Simulation summary

According to DFT-r2SCAN, an O atom (bonded to 1 In and 3 Zn; 3.75 Å from the defect) at interstitial H (charge +1; as a hydroxyl; nearest metals Zn at 2.4 Å, Zn at 2.4 Å, Ga at 2.7 Å, In at 2.9 Å and Zn at 3.4 Å) in a-InGaZnO4 (low density, 4.75 g/cc) (remark: not checked against measurements; a learned potential made the glass; without the cell's charged background, about 0.2 eV higher per unit of positive charge; with the core hole its sign may differ) has an initial-state chemical shift of the O 1s binding energy from its mean in the defect-free film of 0.17 eV and an initial-state oxygen 1s core-electron binding energy minus that of the same atom without the defect of 0.14 eV.

According to DFT-r2SCAN, diffusion of Zn along the fcc Al Σ5 (210)[001] symmetric tilt GB (remark: this method missed its lab check) has a migration energy of the Zn–vacancy pair on Al sites along [001] of 0.53 eV, a migration energy of the Zn–vacancy pair on Al sites along [1-20] of 0.55 eV, a zinc interstitial or interstitialcy migration barrier in the [001] direction of 0.57 eV and a zinc interstitial or interstitialcy migration barrier in the [1-20] direction of 0.92 eV.

According to transition-state theory on rev-vdW-DF2//r²SCAN+rVV10, tricarbonyl(trimethylenemethane)ruthenium adsorbed on a full inhibitor layer of CF3COOH (bound by CF3COOH + NH2* → C2O2F3* + NH3; 3.4 per nm²), less one molecule per cell, on amorphous Si3N4 with 4.3 NH2 and 4.3 NH per nm² (1.16 nm² cell) (remark: not checked against measurements; one patch of a glass that a learned potential made; the slab has a lower form; with estimated vibrations) has an Arrhenius desorption activation energy of the intact molecule at 250 °C of 0.49 eV, a log10 of the molecular desorption rate constant in s⁻¹ at 150 °C of 11.7 and a log10 of the molecular desorption rate constant in s⁻¹ at 250 °C of 12.8.

At the B2GP-PLYP-D3(BJ)//ωB97X-D3(BJ) level, the splitting of a free AlH2(SH) molecule into neutral AlH(SH) and H fragments (remark: not checked against measurements) shows a ΔE_diss(0 K) of 3.47 eV.

At the r²SCAN+rVV10//rev-vdW-DF2 level, the formation of Mo(N(CH3)2)* and O* from MoO(N(CH3)2)* on the (111) surface of molybdenum (remark: the same calculation in rev-vdW-DF2 missed its lab check) shows an activation barrier relative to the adsorbed reactant of 0.99 eV.

At the PBEsol on r²SCAN+rVV10 geometries level, a polar o-phase (Pca21) Hf0.5Zr0.5O2 (001) film with 6 layers of metal ions and vacuum on both sides (polar axis c, Hf and Zr in alternate planes, 1×2 cell, with 2 × (OH⁻ added on the positive face and H⁺ added on the negative face), doped with 1 Sr for Hf and 1 O vacancy per 53 Å² cell, dopants in the middle layers) (remark: not checked against measurements; the doped film is only metastable) shows an energy to dissolve NaCl-structure SrO in the host and precipitate monoclinic HfO2 of -0.106 eV per Sr.

According to r²SCAN ΔSCF on r²SCAN+rVV10 geometries, an O atom (bonded to O and Al of the surface) of adsorbed atomic O on amorphous Al2O3 with 7.2 F per nm² (coverage 0.90 per nm²) (remark: not checked against measurements; one small patch, and a learned potential made the glass; the surface is metastable, as it has a lower form; a bond of the surface opens; less sure, as electrons probably drifted into a level that the hole pulls down) has an oxygen 1s core-electron binding energy shift (ΔCEBE) from O bonded to 2 H in gaseous H2O of -1.15 eV and a final-state effect on the O 1s core-electron binding energy shift from O bonded to 2 H in gaseous H2O of -2.97 eV.

At the rev-vdW-DF2 level, the band of the antisymmetric C-H stretch of CH3 bonded to Si (2 modes per cell) at the reacting site after the step O-H* + SiMe2(NMe2)2 → O-SiMe(NMe2)2* + CH4 on OH-terminated amorphous SiO2 (4.1 OH nm⁻²) (lateral cell size 1.5 nm²) (remark: such values missed their lab check in r2SCAN+rVV10; one small patch, and a learned potential made the glass; the product may have lower forms) shows a mean harmonic wavenumber weighted by IR intensity of 3017 cm^-1.